Calculations on a neutral scandium vacancy defect (VSc) (next to 4 Co, 6 Sc and 4 Zn) in Sc3CoZn2 (P4/mmm) (24-atom cell) with DFT-PBEsol (remark: doubtful) yield a net magnetic moment of the simulation cell (spin only) of 0.000 Bohr magnetons. Calculations on S substituting for F in TlMnAlF6 (P312) (1 in 18) with DFT-r2SCAN yield a net magnetic moment of the simulation cell (spin only) of 14 Bohr magnetons and a highest spin moment of any atom of 4.427 Bohr magnetons. With DFT-r2SCAN, we obtain for a neutral cadmium vacancy defect (VCd) (next to 3 S and 1 Te) in Cd4HgS3Te2 (Cm) (30-atom cell) (remark: doubtful: the moment doesn't fit the electron count, so bands are partly filled on this k-mesh) a net magnetic moment of the simulation cell (spin only) of 0.835 Bohr magnetons and a highest spin moment of any atom of 0.109 Bohr magnetons. With DFT-r2SCAN, we obtain for silver-site iron (FeAg) in chalcopyrite AgAlS2 (1 in 8) a net magnetic moment of the simulation cell (spin only) of 3 Bohr magnetons and a highest spin moment of any atom of 2.755 Bohr magnetons. Calculations on tin-site manganese (MnSn) in chalcopyrite ZnSnAs2 (I-42d) (1 in 10) with DFT-PBEsol yield a net magnetic moment of the simulation cell (spin only) of 3 Bohr magnetons and a highest spin moment of any atom of 3.087 Bohr magnetons. With TASK, we obtain for terbium-site strontium (SrTb) in Ba3Tb2O5Cl2 (I4/mmm) (1 in 4) a net magnetic moment of the simulation cell (spin only) of 19 Bohr magnetons and a highest spin moment of any atom of 6.148 Bohr magnetons. With optPBE-vdW, we obtain for lithium-site lead (PbLi) in LiMnO2 (Fddd) (1 in 8) a net magnetic moment of the simulation cell (spin only) of 1 Bohr magnetons and a highest spin moment of any atom of 4.354 Bohr magnetons. Calculations on As substituting for S (next to 4 Bi) in SrBi2S4 (Cmcm) (6.25% As) with OFR2 yield a net magnetic moment of the simulation cell (spin only) of 1 Bohr magnetons and a highest spin moment of any atom of 0.338 Bohr magnetons. Calculations on a neutral gallium vacancy defect (VGa) (site 4 of 4) in Ga2AlN3 (Pm) (48-atom cell) with TASK yield a net magnetic moment of the simulation cell (spin only) of 3 Bohr magnetons and a highest spin moment of any atom of 0.548 Bohr magnetons. Calculations on germanium-site iron (FeGe) in chalcopyrite CdGeAs2 (1 in 8) with DFT-PBEsol (remark: doubtful: the moment doesn't fit the electron count, so bands are partly filled on this k-mesh) yield a net magnetic moment of the simulation cell (spin only) of 1.653 Bohr magnetons and a highest spin moment of any atom of 1.381 Bohr magnetons. With DFT (LDA), we obtain for the neutral cesium self-interstitial (Cs_i) in Cs2TiSb2 (Ibam) (30-atom cell) a net magnetic moment of the simulation cell (spin only) of 0.993 Bohr magnetons and a highest spin moment of any atom of 0.364 Bohr magnetons. With DFT-r2SCAN, we obtain for arsenic-site germanium (GeAs) in NaMgAsO4 (I-4) (1 in 5) a net magnetic moment of the simulation cell (spin only) of 1 Bohr magnetons and a highest spin moment of any atom of 0.219 Bohr magnetons. With r²SCAN-L, we obtain for magnesium-site manganese (MnMg) in rocksaline MgMoN2 (5.56% Mn) a net magnetic moment of the simulation cell (spin only) of 4.999 Bohr magnetons and a highest spin moment of any atom of 4.172 Bohr magnetons. With r²SCAN+D3(BJ), we obtain for a neutral O interstitial in VTaO4 (P2/c) (24-atom cell) a net magnetic moment of the simulation cell (spin only) of 6 Bohr magnetons and a highest spin moment of any atom of 1.529 Bohr magnetons. With BLYP, we obtain for silicon-site cobalt (CoSi) (next to 4 Si) in GeSi2 (Pmna) (1 in 16) (remark: doubtful) a net magnetic moment of the simulation cell (spin only) of 0.127 Bohr magnetons and a highest spin moment of any atom of 0.075 Bohr magnetons. Calculations on a neutral oxygen vacancy defect (VO) (1-fold site) in beta-FeSO4 (48-atom cell) with DFT-r2SCAN yield a net magnetic moment of the simulation cell (spin only) of 32 Bohr magnetons and a highest spin moment of any atom of 3.532 Bohr magnetons. With DFT-r2SCAN, we obtain for strontium-site barium (BaSr) in Sr3ScCrO6 (R-3c) (16.7% Ba) (remark: not the ground state) a net magnetic moment of the simulation cell (spin only) of 6 Bohr magnetons and a highest spin moment of any atom of 2.486 Bohr magnetons. Calculations on a neutral Ag vacancy (site 1 of 2) in MgAg2MnO4 (P2/m) (32-atom cell) with WC yield a net magnetic moment of the simulation cell (spin only) of 11 Bohr magnetons and a highest spin moment of any atom of 2.753 Bohr magnetons. Calculations on a neutral Cr vacancy in Cr2TiO4 (Fddd) (28-atom cell) with DFT-r2SCAN yield a net magnetic moment of the simulation cell (spin only) of 2 Bohr magnetons and a highest spin moment of any atom of 3.114 Bohr magnetons. Calculations on silicon-site zinc (ZnSi) (site 1 of 2) in keatite (SiO2) (P4_32_12) (1 in 12) with PBEsol+SOC yield a net magnetic moment of the simulation cell (spin only) of 2.001 Bohr magnetons, a highest spin moment of any atom of 0.371 Bohr magnetons and a largest absolute orbital contribution to an atom's magnetic moment of 0.006 Bohr magnetons. Calculations on a neutral Li interstitial in NiAl2O4 (Imma) (28-atom cell) with MS1 yield a net magnetic moment of the simulation cell (spin only) of 7 Bohr magnetons and a highest spin moment of any atom of 1.668 Bohr magnetons. With DFT-r2SCAN, we obtain for Mn substituting for Ir (next to 12 Ir) in RuIr7 (Fm-3m) (1 in 28) (remark: doubtful) a net magnetic moment of the simulation cell (spin only) of 2.81 Bohr magnetons. Calculations on a neutral Ga-on-P antisite (site 1 of 6) in Ga2AlP3 (P3m1) (36-atom cell) with DFT (LDA) yield a net magnetic moment of the simulation cell (spin only) of 0.000 Bohr magnetons and a highest spin moment of any atom of 0.000 Bohr magnetons. With r²SCAN+rVV10, we obtain for nickel-site copper (CuNi) in layered perovskite Rb2NiF4 (1 in 4) a net magnetic moment of the simulation cell (spin only) of 1 Bohr magnetons and a highest spin moment of any atom of 1.722 Bohr magnetons.